1. ordered In0.5Al0.5P (No. 115), substitutional Ga on the In site: r²SCAN net atomic charge of Ga from Bader analysis, defect charge state 0 0.94 e